At the HSE06 on r2SCAN geometries level, a Zn atom (bonded to 4 O; 2.89 Å from the defect) at interstitial H (charge -1; as a hydroxyl; nearest metals Ga at 2.2 Å, In at 2.6 Å, In at 2.6 Å, Zn at 2.9 Å and In at 3.4 Å) in amorphous phase of InGaZnO₄ (270 K/ps quench) (remark: such values missed their lab check; a learned potential made the glass; it may ionize in a larger cell; metals trap two of the electrons, and in HSE06 such forms are almost never as stable as charge +1) shows a ⁶⁷Zn NQCC (C_Q) of -13.1 MHz.